Formula  Space group  Method  Density of states within about 0.2 eV of the Fermi level [states/eV per atom]
Ge2In2Te5  P-3m1  DFT-HSE06  0.194